Computed values

La2MoSiO8 (P21/c) / HSE06 / computed minimum direct energy gap: 4.16 eV / computed SOC-corrected band gap: 4.14 eV